Simulation summary

Formula; Case; Theory; Remark; Transition-state energy (relative to the separated reactants) [eV]; Activation barrier (from the adsorbed state) [eV]; Reaction energy (from the separated reactants to the adsorbed products) [eV]
amorphous SiO2 with 4.1 OH per nm²; "reaction [C8H10O2Si]H* + RuO4 → [C8H10O2Si]ORuO2(OH)* at a full inhibitor layer of trimethoxy(phenyl)silane (bound by SiPh(OMe)3 + H* → SiC8H11O2* + CH4O; 2.1 per nm²), 1.45 nm² cell"; rev-vdW-DF2//r2SCAN+rVV10; "not checked against measurements; one patch of a glass that a learned potential made; the slab has a lower form"; 0.37; 0.78; -1.23